Crystal, Space group, Functional, Result
Cu2PuO2(PO4)2, "C2/m, No. 12", r2SCAN meta-GGA, energy above hull 0.0 meV/atom; cohesive energy 5.17 eV/atom; density 5.02 g/cm³; formation energy with spin-orbit coupling -2.109 eV/atom
LuNi, "Pnma, No. 62", r2SCAN meta-GGA, colour CIELAB (L*) 80; colour CIELAB (a*) 1; colour CIELAB (b*) 4; colour CIELAB (C*) 4
La2RuPN, P4/nmm, r2SCAN meta-GGA, states at the Fermi level per eV per atom of its element (La 5d) 0.85; states at the Fermi level per eV per atom of its element (La 4f) 0.076; states at the Fermi level per eV per atom of its element (Ru 4d) 0.47; states at the Fermi level per eV per atom of its element (P 3p) 0.21; states at the Fermi level per eV per atom of its element (N 2p) 0.13
VPd15Bi4, "P4/mmm, No. 123", r2SCAN meta-GGA, volume 16.7 Å³/atom
Sr3Ru4Ge4, "I-43m, No. 217", r2SCAN meta-GGA, interband ε2 (0.5 eV) 54; interband ε2 (0.75 eV) 54; interband ε2 (1 eV) 29; interband ε2 (1.25 eV) 26; interband ε2 (1.5 eV) 18; interband ε2 (2 eV) 13
CuAg2Zn6, "Cmmm, No. 65", r2SCAN meta-GGA, colour CIELAB (L*) 86; colour CIELAB (a*) 4; colour CIELAB (b*) 1; colour CIELAB (C*) 4
SrPtZnSi2, I-4m2, r2SCAN meta-GGA, states at the Fermi level 0.30 per eV per atom
KBiSn2Br8, "P2/m, No. 10", r2SCAN+rVV10, electron mass (along [101]) 0.18 m_e; electron mass (at 3° from [10−1]) 3.3 m_e; electron mass (along b) 3.3 m_e
HSO3F, "P212121, No. 19", r2SCAN+rVV10, mean Bader basin volume (H) 1.3 Å³; mean Bader basin volume (S) 3.6 Å³; mean Bader basin volume (O) 16.8 Å³; mean Bader basin volume (F) 14.4 Å³
LaPt3Si, "I4mm, No. 107", r2SCAN meta-GGA, shear modulus 56.8 GPa; Young's modulus 153 GPa; Poisson ratio 0.34; density 13.4 g/cm³; hydrostatic bulk modulus 162 GPa; universal anisotropy index 0.05
Y4ScS5, I4/mmm, r2SCAN meta-GGA, "electrons per atom (filled shells, Y 4d) 2.2; electrons per atom (filled shells, Sc 3d) 1.9; band centre from the Fermi level (filled shells, Sc 3d) -3.12 eV; electrons per atom (filled shells, S 3p) 4.7; band centre from the Fermi level (filled shells, S 3p) -5.59 eV"
MnAl2Sb2(PO4)6, "P21/c, No. 14", r2SCAN+U, energy of formation -2.46 eV/atom
Na2OsO5, "Cc, No. 9", r2SCAN shifted to the HSE06 gap, refractive index at long wavelengths 2.12; electronic permittivity 4.51; refractive index at 589 nm 2.26; birefringence at long wavelengths 0.200; birefringence at 589 nm 0.255; Abbe number 10
RbSr(CO3)F, P-6m2, r2SCAN meta-GGA, distance to the next valence band 1.17 eV
PbEu2SnTe4, "P4/mmm, No. 123", HSE06 hybrid DFT, theoretical band gap 0.89 eV
ScZr5Al6, "Immm, No. 71", r2SCAN meta-GGA, energy of formation -0.47 eV/atom